Calculated properties

| Compound | Space group | Case | Theory | Remark | Substitution energy [eV] |
|---|---|---|---|---|---|
| Mg1 S4 Se2 Zn5 | P3m1 | iodine atom occupying a selenium lattice site (ISe) (next to 3 Mg and 1 Zn), sublattice concentration 1/6 | DFT (LDA) | doubtful: it includes the strain energy of another functional's geometry | 1.80 |
| Ba6 Ir1 Pt2 | R-3 | lanthanum atom occupying a barium lattice site (LaBa), sublattice concentration 1/24 | vdW-DF-C09 | doubtful: it includes the strain energy of another functional's geometry | -0.55 |
| Cd3 Hg1 Te8 Zn4 | R3m | vanadium atom occupying a zinc lattice site (site 2 of 4), sublattice concentration 1/12 | DFT-HSE06 | - | 0.03 |
| In5Ga3Se4S4 | P1 | Br substituting for Se (site 2 of 4), 1 in 8 | r2SCAN+D3(BJ) | doubtful: it includes the strain energy of another functional's geometry | 1.02 |
| Zn2Mo3O8 | P63mc | Pb substituting for Mo, 1 in 6 | DFT-HSE06 | doubtful: the cells may differ in a second way, such as a distortion that only some of them made, so their differences needn't come from the stated change | 5.63 |
| orthorhombic SiS2 | Ibam | W substituting for Si, 1 in 16 | DFT-r2SCAN | doubtful: it includes the strain energy of another functional's geometry | 2.65 |
| Mo3 S7 Se1 Ta1 | P3m1 | arsenic atom occupying a selenium lattice site (AsSe), sublattice concentration 1/4 | rVV10 | - | 1.41 |
| iron distannide | Fmmm | calcium atom occupying a tin lattice site (CaSn) (site 1 of 2), sublattice concentration 1/24 | SevenNet-0 (machine-learned potential) | - | -1.31 |
| In3Ga2Al3As8 | Cm | Zn substituting for Ga (site 1 of 2), 1 in 6 | r2SCAN+rVV10 | doubtful: it includes the strain energy of another functional's geometry | 0.82 |
| C4 Si1 Ti1 W2 | P3m1 | boron atom occupying a carbon lattice site (BC) (next to 4 W), sublattice concentration 1/16 | PET-MAD-S 1.6 (machine-learned potential) | - | 0.69 |
| Ba1 Cu3 Ni2 | Cmcm | manganese atom occupying a nickel lattice site (MnNi), sublattice concentration 1/8 | DFT-HSE06 | doubtful: it includes the strain energy of another functional's geometry | -1.70 |
| Pb7 S2 Te5 | P-1 | indium atom occupying a lead lattice site (InPb) (next to 3 S and 3 Te), sublattice concentration 1/14 | DFT-r2SCAN | - | 0.63 |
| Pd2 Pt5 Zn1 | I4/mmm | aluminum atom occupying a platinum lattice site (AlPt) (next to 8 Pt and 4 Zn), sublattice concentration 1/25 | BLYP | doubtful: it includes the strain energy of another functional's geometry | -2.55 |
| Ca1 Cr1 F5 | C2/c | bromine atom occupying a fluorine lattice site (BrF) (site 2 of 3), sublattice concentration 1/20 | r2SCAN+rVV10 | doubtful: it includes the strain energy of another functional's geometry | 3.30 |
| Ag1 Au1 In4 | P4/mmm | platinum atom occupying a silver lattice site (PtAg), sublattice concentration 1/4 | r2SCAN+SOC | - | -1.58 |
| Ge6 S1 Se1 Te4 | Pm | gallium atom occupying a germanium lattice site (GaGe) (next to 1 S and 5 Te), sublattice concentration 1/24 | vdW-DF2 | doubtful: it relaxed to a cell whose proportions differ from the given one's by over 8% | -0.02 |
| Au1 Ca1 Ge1 Y1 | F-43m | gallium atom occupying a germanium lattice site (GaGe), sublattice concentration 1/8 | PET-OMat-S (machine-learned potential) | - | 0.27 |
| Co1 F6 Hf1 | Fm-3m | chromium atom occupying a cobalt lattice site (CrCo), sublattice concentration 1/4 | DFT-PBEsol | doubtful: the run may have ended in a false, metastable or unconverged electronic or spin state | -1.87 |
| S7 Se3 Sn4 Ta1 | P3m1 | gallium atom occupying a tin lattice site (GaSn) (site 3 of 4), sublattice concentration 1/12 | HSE06+D3(BJ) | - | 0.42 |
| L12 Pt3Sn | Pm-3m | cadmium atom occupying a tin lattice site (CdSn), sublattice concentration 1/8 | DFT-HSE06 | doubtful: it includes the strain energy of another functional's geometry | 0.77 |
| Ca1 Co1 Ga4 | P21/m | aluminum atom occupying a cobalt lattice site (AlCo), sublattice concentration 1/4 | PET-OMat-S (machine-learned potential) | - | 0.55 |
| Co1 Fe1 Mn2 N4 | I-4 | cadmium atom occupying a cobalt lattice site (CdCo), sublattice concentration 1/4 | DFT (LDA) | doubtful: it includes the strain energy of another functional's geometry | 2.54 |
| TaTi4C5 | I4/m | F substituting for C (next to 2 Ta and 4 Ti), 1 in 15 | r2SCAN+SOC | doubtful: it includes the strain energy of another functional's geometry | -2.65 |
| BaScCuSe3 | P21/m | Bi substituting for Se (next to 1 Cu and 2 Sc), 1 in 12 | vdW-DF-cx | doubtful: it includes the strain energy of another functional's geometry | 3.20 |
| Mg1 Sn1 Yb1 | P31m | gallium atom occupying a tin lattice site (GaSn) (next to 3 Mg and 6 Yb), sublattice concentration 1/9 | optB86b-vdW | doubtful: it includes the strain energy of another functional's geometry | 0.86 |
| Ga8 S1 Se4 Te3 | P1 | bismuth atom occupying a selenium lattice site (BiSe) (site 3 of 4), sublattice concentration 1/8 | MACE-MPA-0+D3(BJ) (machine-learned potential) | - | 1.80 |
| Al1 O4 W1 | Cmmm | tantalum atom occupying a tungsten lattice site (TaW), sublattice concentration 1/4 | N12 | doubtful: it includes the strain energy of another functional's geometry | -2.60 |
| Al3 Cu2 La3 | P21/m | zinc atom occupying an aluminum lattice site (ZnAl) (9-fold site), sublattice concentration 1/12 | DFT-HSE06 | - | 0.29 |
| C2 N4 Si1 | Pn-3m | beryllium atom occupying a carbon lattice site (BeC), sublattice concentration 1/16 | DFT (LDA) | doubtful: it includes the strain energy of another functional's geometry | 2.89 |
| trilayer nickelate La438 | - | tellurium atom occupying a nickel lattice site (TeNi) (site 2 of 2), sublattice concentration 1/6 | DFT-r2SCAN | doubtful | 0.98 |
| FrAlGe | P4/nmm | As substituting for Ge, 1 in 8 | DFT-r2SCAN | - | -0.94 |
| Hf1 Se3 Ta1 Te1 | P3m1 | antimony atom occupying a tellurium lattice site (SbTe), sublattice concentration 1/4 | r2SCAN+rVV10+SOC | doubtful | 0.89 |